According to PBEsol+SOC, RuCuAl2 (No. 123) has a DOS at the Fermi level of 0.315 states/eV per atom and an average Fermi velocity of 6.418 10⁵ m/s.

At the RPBE level, the (111) W surface (thickness t = 15.6 Å) shows a DOS at the Fermi level of 0.414 states/eV per atom.

At the DFT-PBE level, PtNiSi2 (No. 31) (remark: doubtful) shows a DOS at the Fermi level of 0.249 states/eV per atom.

According to DFT-PBEsol, the (010) HfTiGe2 surface (No. 11) (thickness t = 11.4 Å) has a DOS at the Fermi level of 0.531 states/eV per atom.

At the DFT-PBEsol level, the (11-20) TiCrSe2 surface (No. 164) (thickness t = 5.4 Å) shows a DOS at the Fermi level of 0.384 states/eV per atom, a DOS spin polarization near E_F of 58.06 % and a largest atomic spin magnetic moment of 3.340 Bohr magnetons.

At the WC level, the (11-20) surface of YAl2Si2 (P-3m1) (6.3 Å film) shows a DOS at the Fermi level of 0.314 states/eV per atom.

At the PBE+D2 level, the (010) surface of TiMo (Cmmm) (11.7 Å film) shows a DOS at the Fermi level of 1.169 states/eV per atom.

At the DFT-PBE level, the (100) β-tin-type InSb surface (No. 119) (thickness t = 17.9 Å) shows a DOS at the Fermi level of 0.510 states/eV per atom.